Simulation summary

Within r2SCAN, Ca6Ag5Al (Immm) is found to have a Drude plasma energy ħΩ_p of 4.79 eV, an rms Fermi velocity ⟨v_F²⟩^(1/2) of 6.11 ×10⁵ m/s, a ρ·λ of 14.2 ×10⁻¹⁶ Ω m², a ħω_p,min of 4.11 eV, a maximum plasma energy ħω_p of 5.56 eV and a ρλ along the most favorable axis of 11.0 ×10⁻¹⁶ Ω m².
Within r2SCAN, orthorhombic Ca2InGe (Amm2) is found to have a Drude plasma energy ħΩ_p of 2.60 eV, an rms Fermi velocity ⟨v_F²⟩^(1/2) of 5.66 ×10⁵ m/s, a ρ·λ of 42.4 ×10⁻¹⁶ Ω m², a ħω_p,min of 1.16 eV, a maximum plasma energy ħω_p of 4.09 eV and a ρλ along the most favorable axis of 17.5 ×10⁻¹⁶ Ω m².
Y3Co2Ge4 (C2/m) was studied in r2SCAN, where its Drude plasma energy ħΩ_p equals 2.13 eV, its rms Fermi velocity ⟨v_F²⟩^(1/2) equals 2.68 ×10⁵ m/s, its ρ·λ equals 31.8 ×10⁻¹⁶ Ω m², its ħω_p,min equals 1.67 eV, its maximum plasma energy ħω_p equals 2.49 eV and its ρλ along the most favorable axis equals 24.6 ×10⁻¹⁶ Ω m².
Ti3Ni (Cmcm) was studied in r2SCAN, where its Drude plasma energy ħΩ_p equals 2.87 eV, its rms Fermi velocity ⟨v_F²⟩^(1/2) equals 2.44 ×10⁵ m/s, its ρ·λ equals 15.8 ×10⁻¹⁶ Ω m², its ħω_p,min equals 2.34 eV, its maximum plasma energy ħω_p equals 3.11 eV and its ρλ along the most favorable axis equals 13.1 ×10⁻¹⁶ Ω m².
Within r2SCAN, YZrNi4 (F-43m) is found to have a Drude plasma energy ħΩ_p of 3.36 eV, an rms Fermi velocity ⟨v_F²⟩^(1/2) of 2.85 ×10⁵ m/s and a ρ·λ of 13.4 ×10⁻¹⁶ Ω m².
orthorhombic Y3MoC3 (Cmcm) was studied in r2SCAN, where its Drude plasma energy ħΩ_p equals 2.00 eV, its rms Fermi velocity ⟨v_F²⟩^(1/2) equals 2.78 ×10⁵ m/s, its ρ·λ equals 37.2 ×10⁻¹⁶ Ω m², its ħω_p,min equals 1.12 eV, its maximum plasma energy ħω_p equals 2.96 eV and its ρλ along the most favorable axis equals 18.4 ×10⁻¹⁶ Ω m².
monoclinic Ca3Y2TaN6 (C2/m) was studied in r2SCAN, where its Drude plasma energy ħΩ_p equals 2.21 eV, its rms Fermi velocity ⟨v_F²⟩^(1/2) equals 2.12 ×10⁵ m/s, its ρ·λ equals 24.2 ×10⁻¹⁶ Ω m², its ħω_p,min equals 2.17 eV, its maximum plasma energy ħω_p equals 2.30 eV and its ρλ along the most favorable axis equals 22.0 ×10⁻¹⁶ Ω m².
tetragonal Pd12Al3Sb (P4/mmm) was studied in r2SCAN, where its Drude plasma energy ħΩ_p equals 3.53 eV, its rms Fermi velocity ⟨v_F²⟩^(1/2) equals 3.26 ×10⁵ m/s, its ρ·λ equals 15.7 ×10⁻¹⁶ Ω m², its ħω_p,min equals 3.08 eV, its maximum plasma energy ħω_p equals 3.73 eV and its ρλ along the most favorable axis equals 14.5 ×10⁻¹⁶ Ω m².
tetragonal MgNiSn4 (I4/mcm) was studied in r2SCAN, where its Drude plasma energy ħΩ_p equals 5.19 eV, its rms Fermi velocity ⟨v_F²⟩^(1/2) equals 8.07 ×10⁵ m/s, its ρ·λ equals 15.8 ×10⁻¹⁶ Ω m², its ħω_p,min equals 4.65 eV, its maximum plasma energy ħω_p equals 6.14 eV and its ρλ along the most favorable axis equals 11.5 ×10⁻¹⁶ Ω m².
Within r2SCAN, tetragonal Sc2MgFeC (P4/mmm) is found to have a Drude plasma energy ħΩ_p of 2.14 eV, an rms Fermi velocity ⟨v_F²⟩^(1/2) of 3.00 ×10⁵ m/s, a ρ·λ of 35.4 ×10⁻¹⁶ Ω m², a ħω_p,min of 2.02 eV, a maximum plasma energy ħω_p of 2.19 eV and a ρλ along the most favorable axis of 34.4 ×10⁻¹⁶ Ω m².
Within r2SCAN+rVV10, monoclinic Zr5Te8 (C2/m) is found to have a Drude plasma energy ħΩ_p of 2.20 eV, an rms Fermi velocity ⟨v_F²⟩^(1/2) of 3.53 ×10⁵ m/s, a ρ·λ of 37.4 ×10⁻¹⁶ Ω m², a ħω_p,min of 1.23 eV, a maximum plasma energy ħω_p of 2.56 eV and a ρλ along the most favorable axis of 27.5 ×10⁻¹⁶ Ω m².
Within r2SCAN, La2Ir3GaGe4 (P-4m2) is found to have a Drude plasma energy ħΩ_p of 4.18 eV, an rms Fermi velocity ⟨v_F²⟩^(1/2) of 4.82 ×10⁵ m/s, a ρ·λ of 14.3 ×10⁻¹⁶ Ω m², a ħω_p,min of 2.37 eV, a maximum plasma energy ħω_p of 4.83 eV and a ρλ along the most favorable axis of 11.2 ×10⁻¹⁶ Ω m².
La2HgGe2 (P4/mbm) was studied in r2SCAN, where its Drude plasma energy ħΩ_p equals 2.72 eV, its rms Fermi velocity ⟨v_F²⟩^(1/2) equals 3.82 ×10⁵ m/s, its ρ·λ equals 27.0 ×10⁻¹⁶ Ω m², its ħω_p,min equals 2.70 eV, its maximum plasma energy ħω_p equals 2.75 eV and its ρλ along the most favorable axis equals 24.9 ×10⁻¹⁶ Ω m².
Within r2SCAN, tetragonal La2Rh3IrAs4 (P-4m2) is found to have a Drude plasma energy ħΩ_p of 3.20 eV, an rms Fermi velocity ⟨v_F²⟩^(1/2) of 3.67 ×10⁵ m/s, a ρ·λ of 19.1 ×10⁻¹⁶ Ω m², a ħω_p,min of 2.26 eV, a maximum plasma energy ħω_p of 3.57 eV and a ρλ along the most favorable axis of 15.5 ×10⁻¹⁶ Ω m².
tetragonal YRh2Zn4 (P42/mnm) was studied in r2SCAN, where its Drude plasma energy ħΩ_p equals 4.98 eV, its rms Fermi velocity ⟨v_F²⟩^(1/2) equals 5.93 ×10⁵ m/s, its ρ·λ equals 13.2 ×10⁻¹⁶ Ω m², its ħω_p,min equals 4.39 eV, its maximum plasma energy ħω_p equals 5.97 eV and its ρλ along the most favorable axis equals 8.62 ×10⁻¹⁶ Ω m².
Within r2SCAN, SrCa2Mg9 (R-3m) is found to have a Drude plasma energy ħΩ_p of 4.49 eV, an rms Fermi velocity ⟨v_F²⟩^(1/2) of 6.11 ×10⁵ m/s, a ρ·λ of 16.4 ×10⁻¹⁶ Ω m², a ħω_p,min of 4.36 eV, a maximum plasma energy ħω_p of 4.73 eV and a ρλ along the most favorable axis of 15.3 ×10⁻¹⁶ Ω m².
orthorhombic YRhAl3 (Pnma) was studied in r2SCAN, where its Drude plasma energy ħΩ_p equals 3.31 eV, its rms Fermi velocity ⟨v_F²⟩^(1/2) equals 4.27 ×10⁵ m/s, its ρ·λ equals 21.8 ×10⁻¹⁶ Ω m², its ħω_p,min equals 2.32 eV, its maximum plasma energy ħω_p equals 4.57 eV and its ρλ along the most favorable axis equals 12.3 ×10⁻¹⁶ Ω m².
orthorhombic BaCo10As6 (Pnma) was studied in r2SCAN, where its Drude plasma energy ħΩ_p equals 1.18 eV, its rms Fermi velocity ⟨v_F²⟩^(1/2) equals 1.32 ×10⁵ m/s, its ρ·λ equals 51.7 ×10⁻¹⁶ Ω m², its ħω_p,min equals 0.75 eV, its maximum plasma energy ħω_p equals 1.51 eV and its ρλ along the most favorable axis equals 34.1 ×10⁻¹⁶ Ω m².
Within r2SCAN, tetragonal DySe2 (P4/nmm) is found to have a Drude plasma energy ħΩ_p of 5.47 eV, an rms Fermi velocity ⟨v_F²⟩^(1/2) of 14.0 ×10⁵ m/s, a ρ·λ of 23.1 ×10⁻¹⁶ Ω m², a ħω_p,min of 0.26 eV, a maximum plasma energy ħω_p of 6.69 eV and a ρλ along the most favorable axis of 15.4 ×10⁻¹⁶ Ω m².
La12Ni5Zn (Immm) was studied in r2SCAN, where its Drude plasma energy ħΩ_p equals 1.92 eV, its rms Fermi velocity ⟨v_F²⟩^(1/2) equals 2.15 ×10⁵ m/s, its ρ·λ equals 31.2 ×10⁻¹⁶ Ω m², its ħω_p,min equals 1.86 eV, its maximum plasma energy ħω_p equals 2.00 eV and its ρλ along the most favorable axis equals 29.4 ×10⁻¹⁶ Ω m².
Within r2SCAN, monoclinic V3Ni4P4 (Pm) is found to have a Drude plasma energy ħΩ_p of 1.23 eV, an rms Fermi velocity ⟨v_F²⟩^(1/2) of 1.48 ×10⁵ m/s, a ρ·λ of 53.2 ×10⁻¹⁶ Ω m², a ħω_p,min of 1.01 eV, a maximum plasma energy ħω_p of 1.37 eV and a ρλ along the most favorable axis of 44.5 ×10⁻¹⁶ Ω m².
Within r2SCAN, CaCu2P4 (Fddd) is found to have a Drude plasma energy ħΩ_p of 1.51 eV, an rms Fermi velocity ⟨v_F²⟩^(1/2) of 3.28 ×10⁵ m/s, a ρ·λ of 79.3 ×10⁻¹⁶ Ω m², a ħω_p,min of 1.35 eV, a maximum plasma energy ħω_p of 1.69 eV and a ρλ along the most favorable axis of 71.7 ×10⁻¹⁶ Ω m².
Within r2SCAN, tetragonal LaPdAgSn2 (P4/nmm) is found to have a Drude plasma energy ħΩ_p of 4.62 eV, an rms Fermi velocity ⟨v_F²⟩^(1/2) of 7.19 ×10⁵ m/s, a ρ·λ of 17.4 ×10⁻¹⁶ Ω m², a ħω_p,min of 3.78 eV, a maximum plasma energy ħω_p of 4.99 eV and a ρλ along the most favorable axis of 14.6 ×10⁻¹⁶ Ω m².
Within r2SCAN, orthorhombic TmFe6Ga6 (Immm) is found to have a Drude plasma energy ħΩ_p of 3.10 eV, an rms Fermi velocity ⟨v_F²⟩^(1/2) of 3.70 ×10⁵ m/s, a ρ·λ of 22.6 ×10⁻¹⁶ Ω m², a ħω_p,min of 2.50 eV, a maximum plasma energy ħω_p of 3.92 eV and a ρλ along the most favorable axis of 16.8 ×10⁻¹⁶ Ω m².
Within r2SCAN, orthorhombic Sc5SeS4 (Immm) is found to have a Drude plasma energy ħΩ_p of 5.82 eV, an rms Fermi velocity ⟨v_F²⟩^(1/2) of 6.64 ×10⁵ m/s, a ρ·λ of 10.1 ×10⁻¹⁶ Ω m², a ħω_p,min of 5.44 eV, a maximum plasma energy ħω_p of 6.25 eV and a ρλ along the most favorable axis of 8.99 ×10⁻¹⁶ Ω m².
rhombohedral Na3Ce3GeS8 (R-3m) was studied in r2SCAN+rVV10, where its Drude plasma energy ħΩ_p equals 0.28 eV, its rms Fermi velocity ⟨v_F²⟩^(1/2) equals 0.24 ×10⁵ m/s, its ρ·λ equals 223 ×10⁻¹⁶ Ω m², its ħω_p,min equals 0.10 eV, its maximum plasma energy ħω_p equals 0.33 eV and its ρλ along the most favorable axis equals 154 ×10⁻¹⁶ Ω m².
Within r2SCAN, trigonal YbMn2As2 (P-3m1) is found to have a Drude plasma energy ħΩ_p of 0.57 eV, an rms Fermi velocity ⟨v_F²⟩^(1/2) of 1.43 ×10⁵ m/s, a ρ·λ of 228 ×10⁻¹⁶ Ω m², a ħω_p,min of 0.48 eV, a maximum plasma energy ħω_p of 0.61 eV and a ρλ along the most favorable axis of 207 ×10⁻¹⁶ Ω m².
Within r2SCAN, orthorhombic LaMg4Pt (Pmma) is found to have a Drude plasma energy ħΩ_p of 3.34 eV, an rms Fermi velocity ⟨v_F²⟩^(1/2) of 3.74 ×10⁵ m/s, a ρ·λ of 18.1 ×10⁻¹⁶ Ω m², a ħω_p,min of 2.79 eV, a maximum plasma energy ħω_p of 4.05 eV and a ρλ along the most favorable axis of 13.2 ×10⁻¹⁶ Ω m².
Within r2SCAN, tetragonal Ni5Ir4Ga4 (I4/m) is found to have a Drude plasma energy ħΩ_p of 2.87 eV, an rms Fermi velocity ⟨v_F²⟩^(1/2) of 2.54 ×10⁵ m/s, a ρ·λ of 17.9 ×10⁻¹⁶ Ω m², a ħω_p,min of 2.78 eV, a maximum plasma energy ħω_p of 3.03 eV and a ρλ along the most favorable axis of 13.9 ×10⁻¹⁶ Ω m².
hexagonal Sc3Zn (P63/mmc) was studied in r2SCAN, where its Drude plasma energy ħΩ_p equals 2.05 eV, its rms Fermi velocity ⟨v_F²⟩^(1/2) equals 2.15 ×10⁵ m/s, its ρ·λ equals 26.6 ×10⁻¹⁶ Ω m², its ħω_p,min equals 1.77 eV, its maximum plasma energy ħω_p equals 2.52 eV and its ρλ along the most favorable axis equals 16.2 ×10⁻¹⁶ Ω m².
tetragonal SrLa5Zn4 (P4/mmm) was studied in r2SCAN, where its Drude plasma energy ħΩ_p equals 2.64 eV, its rms Fermi velocity ⟨v_F²⟩^(1/2) equals 3.31 ×10⁵ m/s, its ρ·λ equals 28.4 ×10⁻¹⁶ Ω m², its ħω_p,min equals 0.70 eV, its maximum plasma energy ħω_p equals 3.20 eV and its ρλ along the most favorable axis equals 19.6 ×10⁻¹⁶ Ω m².
tetragonal Y5GaSi2 (I4/mcm) was studied in r2SCAN, where its Drude plasma energy ħΩ_p equals 1.81 eV, its rms Fermi velocity ⟨v_F²⟩^(1/2) equals 2.48 ×10⁵ m/s, its ρ·λ equals 39.7 ×10⁻¹⁶ Ω m², its ħω_p,min equals 1.54 eV, its maximum plasma energy ħω_p equals 1.93 eV and its ρλ along the most favorable axis equals 36.2 ×10⁻¹⁶ Ω m².